First-principles data

HSE06 predicts that WRuCN (I41md) has a theoretical band gap of 0.00 eV. HSE12s+SOC predicts that TiTaC2 (Pmmn) has a theoretical band gap of 0.00 eV. r2SCAN predicts that ZrAgAl (P-6m2) has a theoretical band gap of 0.00 eV. HSE06 gives Zn2Cu2ZrSr (P-3m1) (on the lattice of SrZrPt2Zn2) a theoretical band gap of 0.00 eV. HSE06 gives Ni2LaMgP2 (P-3m1) (-1% biaxial strain in the (11-20) plane) a theoretical band gap of 0.00 eV. HSE06 gives Pd2Cu2Zn (I4/mmm) a theoretical band gap of 0.00 eV. r2SCAN+SOC gives PbO2 (C2/m) (at 12 GPa) a theoretical band gap of 0.00 eV. In the lab, PbO2 (β, P42/mnm) at ambient pressure shows an optical gap of 1.7 eV. HSE06 gives TiRh2Ga (P4/mmm) a theoretical band gap of 0.00 eV. DSH gives Zn2STe (C2) a theoretical band gap of 2.23 eV. As measured, ZnS0.5Te0.5 (alloy) has a band gap of 2.36 eV. PBE0 predicts that GaYN2 (P3m1) has a theoretical band gap of 2.71 eV. OFR2 predicts that FeCo4Mn (P6/mmm) (-1.2% uniaxial strain along [0001]) (remark: doubtful) has a theoretical band gap of 0.00 eV. evGW@r2SCAN gives AgScSrTe3 (Cmcm) a theoretical band gap of 1.87 eV.